Simulation summary

| compound | symmetry | system | functional | remark | net magnetic moment [μB/atom] |
|---|---|---|---|---|---|
| V$_3$Te$_2$Se$_2$ | C2/m | FM state | DFT (PBEsol) | - | 0.23 |
| CrV2CN2 | Fmmm | -0.5% biaxial strain in the (001) plane | DFT (r2SCAN) | doubtful | 0.00 |
| Fe$_3$N$_2$ | R-3c | ↑↑ spin arrangement | AM05 | - | 0.26 |
| CrPd$_8$ | I4/mmm | FM state | PBEsol+SOC | - | 0.24 |